Computed values

CsAcSe2 (P6_3/mmc), -0.8% (11-20) biaxial strain; r2SCAN; perpendicular strain ε_⊥ along the (11-20) normal 0.577 %
BaMgCu2 (R-3m); LDA; electronic density of states near the Fermi level (within about 0.2 eV) 0.566 states/eV per atom; ⟨v_F⟩ 5.000 10⁵ m/s
MgBi4O8 (P-1); HSE06 (remark: without LO-TO splitting); top zone-centre optical mode 590 cm-1
Cd2Ni3Si (R-3m); mBEEF; electronic density of states near the Fermi level (within about 0.2 eV) 0.391 states/eV per atom